At the r²SCAN+rVV10 level, C14H6K2O18Tb2 (P-1) shows an electron m* (∥ a) of 1.5 m_e.
At the DFT-r2SCAN level, Cu3RhF9 (copper rhodium fluoride) (Cc) shows an electron m* (∥ a) of 16 m_e.